Ca<sub>7</sub>Fe<sub>2</sub>O<sub>10</sub> (space group I4/mmm) / r2SCAN+U / formation energy: -2.8 eV per atom